{"compound": "bare TiN(100) slab", "system": "dicobalt hexacarbonyl tert-butylacetylene adsorbed on a full inhibitor layer of aniline (bound by aniline → C6H6N* + ½ H2; 4.5 per nm²), A = 1.78 nm² per cell", "method": "optB88-vdW//r2SCAN+rVV10", "remark": "not checked against measurements", "E_ads of the molecule (negative = bound) [eV]": -0.81}
{"compound": "amorphous SiO2 with 4.1 OH per nm²", "system": "tricarbonyl(trimethylenemethane)ruthenium adsorbed on a full inhibitor layer of (dimethylamino)dimethyl(3,3,3-trifluoropropyl)silane (bound by SiMe2(C2H4CF3)(NMe2) + H* → SiC5H10F3* + C2H7N; 2.1 per nm²), less one molecule per cell,, 1.45 nm² cell, gas at 10 Pa", "method": "transition-state theory on HSE06-D3(BJ)//r2SCAN+rVV10", "remark": "not checked against measurements; one patch of a glass that a learned potential made; the slab has a lower form; with estimated vibrations", "log10 θ_eq of the intact molecule at 250 °C, neglecting reactions": -7.3}
{"compound": "aminated monoclinic HfO₂(001) with 3.8 × 10¹⁴ cm⁻² bridging NH₂ and 3.8 × 10¹⁴ cm⁻² bridging OH", "system": "reaction O-H* + MoCl5 → O-MoCl4* + HCl, A = 1.06 nm² per cell", "method": "r2SCAN+rVV10", "remark": "not checked against measurements; the slab has a lower form", "ΔE, separated reactants → adsorbed products [eV]": -1.55, "overall energy change of reaction from isolated reactants to isolated products [eV]": -1.07, "desorption energy of the gaseous by-product [eV]": 0.48}
{"compound": "clean W(110)", "system": "reaction Mo(MeCp)(CO)2(NO) → O* + C8H7MoNO2* (Mo(MeCp)(CO)2(NO) = dicarbonyl(methylcyclopentadienyl)(nitrosyl)molybdenum) at a full inhibitor layer of aniline (bound by aniline → C6H6N* + ½ H2; 2.7 per nm²), less one molecule per cell,, A = 1.48 nm² per cell", "method": "r2SCAN+rVV10", "remark": "not checked against measurements", "ΔE, separated reactants → adsorbed products [eV]": -7.63}
{"compound": "clean Cu(111)", "system": "reaction [C2H2N3]* + Ru(EtCp)2 → EtCp* + [C2H2N3]Ru(EtCp)* (Ru(EtCp)2 = bis(ethylcyclopentadienyl)ruthenium) at a full inhibitor layer of 1,2,4-triazole (bound by triazole → C2H2N3* + ½ H2; 5.4 per nm²), lateral cell area 1.48 nm², under 10 Pa of gas", "method": "transition-state theory on optB88-vdW//r2SCAN+rVV10", "remark": "not checked against measurements; from a constrained structure, not a true saddle; its electronic state is in doubt; with estimated vibrations", "common logarithm of the forward reaction rate coefficient (per second, from the adsorbed state) at 250 °C": -24.6}
{"compound": "bare Ru(0001)", "system": "dicobalt hexacarbonyl tert-butylacetylene adsorbed on a full inhibitor layer of butanethiol (bound by BuSH → C4H9S* + ½ H2; 5.7 per nm²), less one molecule per cell,, 1.57 nm² cell", "method": "optB88-vdW//r2SCAN+rVV10", "remark": "not checked against measurements", "E_ads of the molecule (negative = bound) [eV]": -1.01}